Simulation summary

Crystal; Space group; Case; experiment; Method; Result
TiSiC2; P63mc; -; -; PBEsol; computed lowest direct bandgap 1.001 eV
monoclinic AlGa2In3N6; Cm, #8; neutral V(N) center (next to 1 Al, 2 Ga and 1 In), 36-atom supercell, elemental reference states; -; MACE-MPA-0 (machine-learned potential); E_form 2.67 eV
TiV4Si3; I4/mcm; (101) surface, 6.3 Å film; -; LDA; work function Φ 4.35 eV
half-Heusler RuSbTa; -; neutral Sb(Ru) center, 24-atom supercell, elemental reference states; -; PBE; E_form 7.43 eV
hexagonal La2O3; P-3m1, #164; (10-11) slab, 11.8 Å slab; -; PBEsol; "mean distance to the closest neighbouring atom 2.275 Å; z_max − z_min of the slab's atomic positions 11.23 Å; min. internuclear distance 2.183 Å"
rock-salt NSc; Fm-3m, #225; -; smallest direct gap = 2.1 eV (rock-salt); HSE06+D3(BJ); computed lowest direct bandgap 2.020 eV
mullite-type Al4Bi2O9; -; neutral H(i) center, supercell of 30 atoms; -; PBEsol; maximum host-atom displacement 0.275 Å
cubic AlB3P4; P-43m, #215; -; -; SCAN; volume per atom 13.8 A^3/atom